Calculations on a neutral H interstitial in FrLiPo (P4/nmm) (24-atom cell) with r2SCAN meta-GGA yield a net magnetic moment of the simulation cell (spin only) of 0.985 μB and a highest spin magnetic moment among all atomic sites of 0.384 μB.

With r2SCAN meta-GGA, we obtain for a neutral Ca vacancy in Ca2SnS4 (Pbam) (28-atom cell) a net magnetic moment of the simulation cell (spin only) of 2 μB and a highest spin magnetic moment among all atomic sites of 0.238 μB.

Calculations on a Pt dopant on a Pb site (PtPb) in altaite (PbTe) (sublattice concentration 1/16) with DFT-LDA (remark: doubtful) yield a net magnetic moment of the simulation cell (spin only) of 0.478 μB and a highest spin magnetic moment among all atomic sites of 0.105 μB.

Calculations on a Ge dopant on an O site (Ge_O) (site 7 of 9) in Ba2V3O9 (P2_1) (sublattice concentration 1/18) with mBEEF yield a net magnetic moment of the simulation cell (spin only) of 4 μB and a highest spin magnetic moment among all atomic sites of 1.951 μB.